Within transition-state theory on rev-vdW-DF2//r2SCAN+rVV10 (no better than guessing on published processes), the initial uptake of methoxo(methyl)bis(methylcyclopentadienyl)hafnium after the inhibitor (dimethylamino)trimethylsilane (100 Pa; a full layer wherever it stays) on pair of bare W(110) and, as its reference, amorphous SiO2 with 4.1 OH/nm² (at 10 Pa precursor) (remark: this method missed its lab check on sticking probabilities; first steps on ideal surfaces, not a film's selectivity; one patch of a glass that a learned potential made; the reference surface relaxed to a lower form; the slab has a lower form; this approach missed its lab check on selectivity; uptake on SiO2 is rough; uptake on W(110) is rough) is found to have a log10 of the ratio of the uptake rate on W(110) to that on SiO2 at 150 °C of 29.1 and a log10 of the ratio of the uptake rate on W(110) to that on SiO2 at 250 °C of 23.6.